| Compound | Space group | Theory | Result |
|---|---|---|---|
| LiBF₄ | P3₁21, #152 | DFT (r2SCAN) | electron effective mass mn* (density of states) 0.72 m0; conduction-band effective DOS at 300 K 1.5e+19 cm^-3; ΔE to next CB 0.87 eV; hole DOS mass mdh 40 m0; valence band effective density of states Nv at 300 K 6.3e+21 cm^-3; valence-band separation Ev1 − Ev2 0.00 eV |
| M'-YbTaO₄ | - | DFT (r2SCAN) | electron effective mass mn* (density of states) 21 m0; conduction-band effective DOS at 300 K 2.5e+21 cm^-3; ΔE to next CB (same spin) 0.00 eV; energy of the opposite-spin conduction band minimum above the CBM 3.37 eV; hole effective mass 6.7 m0; hole DOS mass mdh 4.6 m0 |
| K₃GaO₃ | C2/m, #12 | DFT (r2SCAN) | electron effective mass mn* (density of states) 0.44 m0; conduction-band effective DOS at 300 K 7.4e+18 cm^-3; ΔE to next CB 2.74 eV; hole effective mass 17 m0; hole DOS mass mdh 15 m0; valence band effective density of states Nv at 300 K 1.5e+21 cm^-3 |
| ScTiV₂O₆ | R3, #146 | r2SCAN+U | electron effective mass mn* (density of states) 28 m0; conduction-band effective DOS at 300 K 3.7e+21 cm^-3; ΔE to next CB (same spin) 0.45 eV; hole effective mass 27 m0; hole DOS mass mdh 22 m0; valence band effective density of states Nv at 300 K 2.6e+21 cm^-3 |
| PbCeWO₆ | P3̄1c, #163 | DFT (r2SCAN) | electron effective mass mn* (density of states) 36 m0; conduction-band effective DOS at 300 K 5.5e+21 cm^-3; ΔE to next CB 0.00 eV; hole effective mass 0.76 m0; hole DOS mass mdh 0.74 m0; valence band effective density of states Nv at 300 K 1.6e+19 cm^-3 |
| Rb₂Ho₂PaSe₆ | C2/m, #12 | r2SCAN+rVV10 | electron effective mass mn* (density of states) 2.6 m0; conduction-band effective DOS at 300 K 1e+20 cm^-3; ΔE to next CB (same spin) 0.01 eV; energy of the opposite-spin conduction band minimum above the CBM 0.11 eV; hole DOS mass mdh 14 m0; valence band effective density of states Nv at 300 K 1.3e+21 cm^-3 |
| GdCrPoO₆ | P3̄1c, #163 | DFT (r2SCAN) | electron effective mass mn* (density of states) 5.3 m0; conduction-band effective DOS at 300 K 3.1e+20 cm^-3; ΔE to next CB (same spin) 0.00 eV; hole effective mass 3.1 m0; hole DOS mass mdh 5.3 m0; valence band effective density of states Nv at 300 K 3.1e+20 cm^-3 |
| Na₂WF₇ | C2/c, #15 | r2SCAN+U | electron effective mass mn* (density of states) 22 m0; conduction-band effective DOS at 300 K 2.6e+21 cm^-3; ΔE to next CB (same spin) 0.63 eV; hole DOS mass mdh 28 m0; valence band effective density of states Nv at 300 K 3.7e+21 cm^-3 |